Computed values

Compound & Space group & System & Theory & Remark & Result \\
\hline
Ga4TeSe2S & Cm & -2.4% biaxial strain in the (001) plane & PBEsol & doubtful: the gap is so narrow that the bands may be inverted & hole eff. mass (directional harmonic avg.) 0.268 m_e \\
ordered CdSe0.25Te0.75 & Cm, no. 8 & under biaxial strain of -2.4% in the (100) plane & r2SCAN & - & atomic volume 32.7 Å^3/atom \\
NbHf2FeO8 & Cmm2, no. 35 & - & PET-OMat-S (machine-learned potential) & without LO-TO splitting & maximum zone-center phonon frequency (no LO-TO splitting) 783 cm^-1 \\
Li5HfP3 & C2/c & - & PET-OMat-S (machine-learned potential) & without LO-TO splitting & maximum zone-center phonon frequency (no LO-TO splitting) 443 cm^-1 \\